Computed values

Compound  Symmetry  System  Theory  Remark  Result
MgSb2O6  P321  (10-11) surface  r²SCAN+rVV10  may be polar  E_surf 1.59 J/m^2
KBiO(SO4)  I-4  -  r²SCAN  -  mean atomic volume 20.2 A^3/atom